Computed values

With DFT (r2SCAN), we obtain for K2Li14Pb3O14 in #71 an isochoric specific heat at 298 K of 0.611 J/(g K). With DFT (r2SCAN), we obtain for Ca(HSeO3)2·H2O in #2 an isochoric specific heat at 298 K of 0.675 J/(g K). With DFT (r2SCAN), we obtain for Rb2CaP2O6 in R-3m an isochoric specific heat at 298 K of 0.547 J/(g K). With r²SCAN+rVV10, we obtain for C4H5LiO6 in #4 an isochoric specific heat at 298 K of 1.10 J/(g K). With r²SCAN+rVV10, we obtain for KSrBiCl6 in #163 an isochoric specific heat at 298 K of 0.394 J/(g K). Calculations on SrCo3(CO3)4 in R3 with r²SCAN+U yield an isochoric specific heat at 298 K of 0.623 J/(g K). Calculations on BiNiO(AsO4) in #2 with r²SCAN+U yield an isochoric specific heat at 298 K of 0.358 J/(g K). Calculations on scheelite DyVO4 with DFT (r2SCAN) yield an isochoric specific heat at 298 K of 0.398 J/(g K). With DFT (r2SCAN), we obtain for Tb5O4(SeO3)2Cl3 in #12 an isochoric specific heat at 298 K of 0.334 J/(g K). With r²SCAN+rVV10, we obtain for Sr3TaP3O in Pnma an isochoric specific heat at 298 K of 0.323 J/(g K). With r²SCAN+U, we obtain for Sr2CrO4Cl in #57 an isochoric specific heat at 298 K of 0.493 J/(g K). Calculations on MgAl2O4 in Cmcm with DFT (r2SCAN) yield an isochoric specific heat at 298 K of 0.821 J/(g K). Calculations on C6H15BrN3NaO3 in #159 with r²SCAN+rVV10 yield an isochoric specific heat at 298 K of 0.968 J/(g K). Calculations on Ca2CuF6 in #64 with DFT (r2SCAN) yield an isochoric specific heat at 298 K of 0.749 J/(g K). With r²SCAN+U, we obtain for LiCoPO4 in #15 an isochoric specific heat at 298 K of 0.732 J/(g K). Calculations on AuSc3O6 in #2 with DFT (r2SCAN) yield an isochoric specific heat at 298 K of 0.445 J/(g K).